{"formula": "Ta₆O", "sg": "C2/m", "case": "at 9 GPa", "xc": "PBEsol", "volume [Å³/atom]": 15.5}